Formula & Symmetry & System & Functional & Result \\
\hline
Ti5MoCo4 & P4/mmm & +1.5% biaxial strain in the (110) plane, other dimensions held & EAM (force field) & elastic strain energy 6.224 meV atom⁻¹; average in-plane stress (σ$_{xx}$ + σ$_{yy}$)/2 (tensile > 0) 4.335 GPa \\
cubic cadmium sulfide & F$\bar{4}$3m, #216 & shear strain of +3% between the [110] and [001] directions & r²SCAN & elastic strain energy 1.849 meV atom⁻¹; shear stress σ$_s$ 0.774 GPa \\